Simulation summary

Ag2TeO3 in C2/m, no. 12
functional: r²SCAN+rVV10
single-layer ionization energy (IE): 5.18 eV
single-layer electron affinity: 3.02 eV
vertical distance between the top and bottom atoms of a layer: 5.23 Å
bulk interlayer spacing: 8.04 Å
nearest atom-pair distance across the interlayer gap: 3.07 Å

YInTe3 in Ama2
functional: r²SCAN+rVV10
single-layer ionization energy (IE): 5.71 eV
single-layer electron affinity: 4.48 eV
vertical distance between the top and bottom atoms of a layer: 8.69 Å
bulk interlayer spacing: 11.79 Å
nearest atom-pair distance across the interlayer gap: 3.89 Å

HfSnSe3 in P2_1/m, no. 11
functional: r²SCAN+rVV10
single-layer ionization energy (IE): 5.20 eV
single-layer electron affinity: 4.78 eV
vertical distance between the top and bottom atoms of a layer: 6.54 Å
bulk interlayer spacing: 9.49 Å
nearest atom-pair distance across the interlayer gap: 3.83 Å

PdTe2 in Cmce, no. 64
functional: r²SCAN+rVV10
single-layer ionization energy (IE): 4.72 eV
single-layer electron affinity: 4.49 eV
vertical distance between the top and bottom atoms of a layer: 2.80 Å
bulk interlayer spacing: 5.51 Å
nearest atom-pair distance across the interlayer gap: 3.40 Å

NiPt3Se8 in R-3m, no. 166
functional: r²SCAN+rVV10
single-layer ionization energy (IE): 5.77 eV
single-layer electron affinity: 4.96 eV
vertical distance between the top and bottom atoms of a layer: 2.70 Å
layer strain upon isolation from the bulk: -0.3 %
bulk interlayer spacing: 5.69 Å
nearest atom-pair distance across the interlayer gap: 3.67 Å

Li3PoO3(OH) in P2_1/m, no. 11
functional: r²SCAN+rVV10
single-layer ionization energy (IE): 4.96 eV
single-layer electron affinity: 0.74 eV
vertical distance between the top and bottom atoms of a layer: 5.31 Å
bulk interlayer spacing: 5.74 Å
nearest atom-pair distance across the interlayer gap: 2.10 Å

YI2Cl in C2/m
functional: r²SCAN+rVV10
single-layer ionization energy (IE): 6.96 eV
single-layer electron affinity: 3.42 eV
vertical distance between the top and bottom atoms of a layer: 3.58 Å
layer strain upon isolation from the bulk: 0.2 %
bulk interlayer spacing: 6.91 Å
nearest atom-pair distance across the interlayer gap: 4.12 Å

PbAc2Br2 in R-3m, no. 166
functional: r²SCAN+rVV10
single-layer ionization energy (IE): 4.11 eV
single-layer electron affinity: 3.42 eV
vertical distance between the top and bottom atoms of a layer: 7.15 Å
layer strain upon isolation from the bulk: -0.3 %
bulk interlayer spacing: 9.91 Å
nearest atom-pair distance across the interlayer gap: 3.94 Å

BaSn3I8 in R-3m
functional: r²SCAN+rVV10
single-layer ionization energy (IE): 6.25 eV
single-layer electron affinity: 3.76 eV
vertical distance between the top and bottom atoms of a layer: 3.74 Å
layer strain upon isolation from the bulk: -0.3 %
bulk interlayer spacing: 7.01 Å
nearest atom-pair distance across the interlayer gap: 4.16 Å

Bi2Se3 in P-3m1, no. 164
functional: r²SCAN+rVV10
single-layer ionization energy (IE): 6.20 eV
single-layer electron affinity: 5.00 eV
vertical distance between the top and bottom atoms of a layer: 7.00 Å
layer strain upon isolation from the bulk: -0.2 %
bulk interlayer spacing: 9.97 Å
nearest atom-pair distance across the interlayer gap: 3.83 Å